First-principles data

Q: What does PBE0-D3(BJ)//ωB97X-D3(BJ) give for an intermediate of the gas-phase ligand exchange Rh(C2H4)2Cp + AlCl3 → Rh(C2H4)2Cl + AlCpCl2 (singlet, with both the old and the new bonds) (remark: not checked against measurements)?
A: The enthalpy at 298 K relative to the separated reactants is -24.4 kJ/mol.

Q: What does r²SCAN give for a Ga atom (neighbours O at 1.82, 1.87, 1.92 and 1.96 Å; nearest metal Ga at 3.03 Å; 2.44 Å from the defect) at an O vacancy (charge +2; the missing O was bonded to 3 Ga; nearest metals Ga at 2.0 Å, Ga at 2.2 Å, Ga at 2.4 Å, Zn at 3.1 Å and Ga at 3.1 Å) in amorphous Ga-Zn oxide (Ga:Zn = 2:1) (remark: not checked against measurements; a learned potential made the glass; without the cell's charged background, about 0.2 eV higher per unit of positive charge; with the core hole its sign may differ)?
A: The initial-state Ga 1s binding-energy shift (relative to its element's mean in the defect-free film) is 1.13 eV and the initial-state Ga 1s binding-energy shift (relative to the same atom without the defect) is 0.83 eV.

Q: What does LAK on r2SCAN geometries give for an In atom (bonded to 6 O; 4.00 Å from the defect) at an O vacancy holding one H (charge -1; as H on metal; the missing O was bonded to 2 In and 1 Ga; nearest metals In at 2.0 Å, In at 2.0 Å, In at 3.4 Å, In at 3.4 Å and In at 3.5 Å) in amorphous In-Ga-O with In:Ga = 3:1 (remark: such values missed their lab check, which had only other elements; a learned potential made the glass; metals trap two of the electrons, and in HSE06 such forms are almost never as stable as charge +1)?
A: The quadrupole coupling C_Q of ¹¹⁵In is 198 MHz.

Task: estimate the r2SCAN+rVV10 result for an isolated tungsten adatom on the (100) surface of copper subjected to 3% tensile biaxial strain (remark: not checked against measurements; the adatom is metastable, as it's lower once it enters or rearranges the surface; functionals disagree on its spin).
Answer: hopping diffusion barrier in the easiest direction 0.734 eV and barrier for exchange with a surface atom 0.332 eV

Task: estimate the B2GP-PLYP-D3(BJ)//ωB97X-D3(BJ) result for the gas-phase reaction e + Zr(GeH3)Cl3 → Zr(GeH3)Cl2 + Cl⁺ + 2e (remark: not checked against measurements).
Answer: thermochemical threshold energy at 0 K 18.05 eV

Q: What does RPBE//rev-vdW-DF2 give for SiI2N(CH3)2 adsorbed on Si-terminated hexagonal MoSi2(10-11) (remark: the same calculation in rev-vdW-DF2 missed its lab check)?
A: The formation energy (against CH4(g), NH3(g), SiH4(g), HI(g) and H2(g)) is 0.77 eV.

Task: estimate the HSE result for the Mg–O complex (Mg_Si–O_N) in beta-trisilicon tetranitride (space group P63/m) (most stable configuration of each charge state) (remark: the supercell may bias an open shell's anisotropy; not checked against measurements).
Answer: change in formation energy at a hydrostatic volume change of -1.5% (charge +1, Fermi level at the valence band top) 201 meV, change in formation energy at a hydrostatic volume change of +1.5% (charge +1, Fermi level at the valence band top) -204 meV, change in formation energy at +2% biaxial strain in the (001) plane (charge +1, Fermi level at the valence band top) -520 meV, change in formation energy at -1% strain under uniaxial stress along [100] in the most favourable orientation (charge +1, Fermi level at the valence band top) 34 meV and change in formation energy at +1% strain under uniaxial stress along [100] in the most favourable orientation (charge +1, Fermi level at the valence band top) -127 meV

Q: What does r2SCAN with HSE06 band edges give for a Cl interstitial in FeSi-type ruthenium monosilicide (space group P213) (growth conditions chosen to minimise the dopant's formation energy, Cl chemical potential -1.47 eV referenced to the element) (remark: an unsure finite-size correction; a lower state may be missing; not checked against measurements)?
A: The formation energy with Fermi level at valence band top (charge +1) is 8.33 eV and the formation energy with Fermi level in mid gap is 8.70 eV.

Q: What does ωB97M-V//r2SCAN+rVV10 give for TiF4 adsorbed on the fluorinated α-Al2O3(0001) surface with a bridging F density of 15.3 nm⁻² (molecularly adsorbed at 0.73 per nm²) (remark: not checked against measurements)?
A: The adsorption energy (negative if bound) is -0.27 eV.

Task: estimate the transition-state theory on r2SCAN+rVV10 result for HfCl4 adsorbed on a full inhibitor layer of trimethoxy(propyl)silane (bound by Si(nPr)(OMe)3 → SiC5H13O2* + CH3O*; 1.7 per nm²) on clean TiN(100) (cell footprint 1.78 nm², gas pressure set to 10 Pa) (remark: not checked against measurements; its electronic state is in doubt; with estimated vibrations).
Answer: log10 of the equilibrium fractional coverage by the intact molecule, ignoring reactions (250 °C) -8.2

Q: What does rev-vdW-DF2//r2SCAN+rVV10 give for the removal of one surface atom as InF3(g) on amorphous InGaZnO4 with 7.7 oxygen atoms per nm² of its clean surface exchanged for fluorine at 2 F per O (periodic surface cell, 1.16 nm² in area) (remark: not checked against measurements; a rebuilt layer, which a real surface needn't reach; an upper bound; one patch of a glass that a learned potential made)?
A: The removal energy (at the easiest site found, with any ligands taken from the surface) is 4.56 eV.

Task: estimate the optB88-vdW//rev-vdW-DF2 result for the reaction Ni(Cp)* + O* → Ni* + cyclo[CH(O)CHCHCHCH]* on Ni(111) (remark: this method puts whole depositions too far uphill).
Answer: reaction energy (each species adsorbed separately) 1.27 eV

Task: estimate the harmonic transition-state theory on rev-vdW-DF2 result for the surface reaction AlH(CH3)2F* + TiF3* → Al(CH3)2F* + TiHF3* on the Al-terminated γ-TiAl(110) surface (remark: this method missed its lab check on barriers).
Answer: log10 of the backward rate constant in s⁻¹ (300 °C, per site at unit coverages) 9.2

Task: estimate the r2SCAN-D4//ωB97X-D3(BJ) result for the gas-phase reaction e + SOCl2 → SOCl + Cl⁺ + 2e (remark: not checked against measurements).
Answer: thermochemical threshold energy at 0 K 15.27 eV

Task: estimate the RPBE//r2SCAN+rVV10 result for the etch step (*Si)2(*SiCl)Si• + F2(g) → (*Si)2(*SiCl)SiF + F(g) (the dangling bond taking F from F2) on Si(100)-(2×1) surface with every surface dimer terminated by one Cl per atom (periodic surface cell, 1.18 nm² in area) (remark: not checked against measurements; its electronic state is in doubt; other bonds change too).
Answer: reaction energy (from the separated reactants to the adsorbed products, before desorption) -6.70 eV and desorption energy of the gaseous product 3.14 eV

Task: estimate the r2SCAN + T-matrix and Boltzmann transport result for a Ca dopant on a Mg site in magnesium monoxide (MgO) (neutral, defect concentration 1 × 10²⁰ cm⁻³) (remark: this method missed its lab check).
Answer: lattice thermal conductivity at 200 K 74.2 W/(m K), lattice thermal conductivity at 400 K 35.0 W/(m K) and lattice thermal conductivity at 600 K 22.4 W/(m K)

Q: What does PBE0-D3(BJ)/SMD//B3LYP-D4 with 12 explicit outer waters give for the substitution of C2H3N3 for H2O in aqueous [Ni(H2O)6]²⁺ to form [Ni(C2H3N3)(H2O)5]²⁺ (ligand, in any protonation state: 1,2,3-triazole) (remark: the same calculation in ωB97M-V/SMD missed its lab check; the method's mean absolute error on like measurements is 2.2 log units)?
A: The log10 of the binding constant at 25 °C is 1.9.

Task: estimate the ωB97X-D3(BJ) result for gaseous SnMe2(NMe2)⁻ (singlet, anion of: (dimethylamido)dimethyltin).
Answer: zero-point energy 4.095 eV

Task: estimate the HSE result for the Sn-vacancy defect in suspended monolayer SnSe with the puckered, black-phosphorus-like structure (remark: depends on the cell's size; one charge is never the lowest in HSE06 (negative U); an unsure charge correction; such values missed their lab check).
Answer: transition level above valence band (+2/+1) -0.04 eV, transition level below conduction band (+2/+1) 1.64 eV and transition level relative to the vacuum level (+2/+1) -4.82 eV

Q: What does RPBE + Boltzmann transport give for orthorhombic copper disulphide (CuS2) (space group Pnnm) (remark: the same calculation in r2SCAN missed its lab check)?
A: The phonon-limited resistivity at 673 K (along a) is 52.9 μΩ cm, the phonon-limited resistivity at 673 K (along b) is 82.2 μΩ cm, the phonon-limited resistivity at 673 K (along c) is 73.9 μΩ cm and the phonon-limited resistivity at 673 K (averaged over directions) is 67.2 μΩ cm.

Task: estimate the r²SCAN result for antimony-doped SnO2 (space group P42/mnm) with 4.17% of the tin substituted (1.1×10²¹ dopant atoms/cm³) (neutral dopants in a periodic supercell, undoped r2SCAN lattice parameters, without SOC) (remark: not checked against measurements; the Fermi level is uncertain).
Answer: Fermi level above the conduction band edge 1.289 eV

Task: estimate the rev-vdW-DF2//r2SCAN+rVV10 result for a full inhibitor layer of diethyl disulfide (bound by Et2S2 → 2 C2H5S*) on bare Ru(0001) surface (1.57 nm² periodic slab, molecular surface concentration 2.5 nm⁻²) (remark: r2SCAN+rVV10 missed its lab check on layers' densities and losses).
Answer: mean reaction energy per molecule -4.46 eV and reaction energy of putting back the most weakly held molecule -3.98 eV

Q: What does CCSD(T)//ωB97X-D3(BJ) give for the addition channel of the gas-phase WO2Cl2 + SiH2Cl2 reaction leading to WO(SiH2ClO)Cl3 (remark: not checked against measurements)?
A: The reaction enthalpy at 298 K is -52.3 kJ/mol.

Task: estimate the PBEsol on rescaled r2SCAN geometries result for an added oxygen atom in amorphous Ru50Ta50 (single cell, lowest-energy site, Ta neighbors at 2.04, 2.10, 2.11 and 2.13 Å, no ZPE) (remark: not checked against measurements; a learned potential made the glass).
Answer: solution energy at the most stable site (per atom, from triplet O2 gas) -3.38 eV

Q: What does B2GP-PLYP-D3(BJ)//ωB97X-D3(BJ) give for dissociative electron attachment to gas-phase ZrOF yielding ZrF⁻ + O (remark: not checked against measurements; spin-contaminated)?
A: The thermochemical threshold energy at 0 K is 7.13 eV.

Q: What does harmonic transition-state theory on rev-vdW-DF2 give for H–acac bond cleavage in adsorbed Hacac to give acac* and H* on the (111) face of Ir (Hacac: acetylacetone (enol), acac: acetylacetonate) (remark: this method missed its lab check on barriers)?
A: The log10 of the forward rate constant in s⁻¹ (200 °C) is 9.2, the log10 of the forward rate constant in s⁻¹ (300 °C) is 9.9, the log10 of the forward rate constant in s⁻¹ (400 °C) is 10.3, the log10 of the backward rate constant in s⁻¹ (300 °C, per site at unit coverages) is 7.8 and the log10 of the reaction probability per collision from the gas (300 °C) is 0.0.

Task: estimate the r2SCAN + T-matrix and Boltzmann transport result for a C dopant on an O site in rutile tin(IV) oxide (space group P42/mnm) (charge state +4, off-site C (interstitial–vacancy-like), free-carrier scattering neglected, defect concentration 1×10²⁰ cm⁻³) (remark: this method missed its lab check on dopants that give free carriers; the defect's scattering is probably a little low).
Answer: mean phonon-defect scattering rate (1.5 THz) 41 ns⁻¹, mean phonon-defect scattering rate (2 THz) 220 ns⁻¹, mean phonon-defect scattering rate (3 THz) 220 ns⁻¹, mean phonon-defect scattering rate (4 THz) 170 ns⁻¹, mean phonon-defect scattering rate (6 THz) 200 ns⁻¹ and mean phonon-defect scattering rate (8 THz) 200 ns⁻¹

Task: estimate the PBEsol ΔSCF on r2SCAN geometries result for the Ga–O complex (Ga_Al–O_N) in aluminium nitride (AlN) (charge -1, atom: Al with 1 O at 1.76 Å and 3 N at 1.87 to 1.89 Å, 1.8 Å from the defect) (remark: such values missed their lab check, which had only other elements).
Answer: core-level Al 2p binding-energy shift (relative to the perfect crystal) -0.28 eV

Task: estimate the optB88-vdW//rev-vdW-DF2 result for the dissociation of adsorbed AlH(CH3)2Cl into adsorbed AlH(CH3)2 and Cl on the Al/Ni-terminated NiAl(110) surface (remark: the same calculation in rev-vdW-DF2 missed its lab check).
Answer: activation barrier from the adsorbed reactant 0.42 eV

Q: What does PBEsol (partly with r2SCAN force constants) + T-matrix and Boltzmann transport give for a Fe interstitial in c-boron nitride (q = +2, defect density 1×10²⁰ cm⁻³, without phonon-carrier scattering) (remark: the same calculation in r2SCAN missed its lab check on dopants that give free carriers; the defect's scattering is probably a little low; from a small supercell, whose images affect the defect strongly; rough, as an atom is too loosely held to be harmonic)?
A: The lattice thermal conductivity at 300 K (free paths limited by boundaries to 20 nm) is 49.1 W/(m K), the lattice thermal conductivity at 300 K (free paths limited by boundaries to 100 nm) is 97.1 W/(m K) and the lattice thermal conductivity at 300 K (free paths limited by boundaries to 1000 nm) is 133 W/(m K).

Task: estimate the ωB97X-D3(BJ) result for the gas-phase oxidative addition Cu(acac) + H2 → CuH2(acac) (acac: acetylacetonate) (remark: a species has a lower, rearranged form; a species is a high-lying triplet, not what would really form).
Answer: H-H distance (broken bond, in the product) 2.03 Å, H-H Mayer bond order (broken bond, in the product) 0.04, Cu-H distance (shorter new bond in the product) 1.59 Å, Cu-H Mayer bond order (shorter new bond in the product) 0.69, Cu-H distance (longer new bond in the product) 1.63 Å and Cu-H Mayer bond order (longer new bond in the product) 0.62

Task: estimate the HSE06 on r2SCAN geometries result for a Ga atom (neighbours O at 1.80, 1.80, 1.89 and 1.89 Å; nearest metal Ga at 3.06 Å; 4.73 Å from the defect) at an O vacancy (charge +1; the missing O was bonded to 1 In, 1 Ga and 1 Zn; nearest metals In at 2.0 Å, Ga at 2.1 Å, Zn at 2.2 Å, Ga at 3.3 Å and Ga at 3.7 Å) in In-Ga-Zn oxide (amorphous, 1:4:1 metal atomic ratio) (remark: a learned potential made the glass; this form is never the stable one in HSE06).
Answer: net s spin on the atom (in its PAW sphere) 0.003 electrons, net p spin on the atom (in its PAW sphere) 0.003 electrons and net d spin on the atom (in its PAW sphere) 0.001 electrons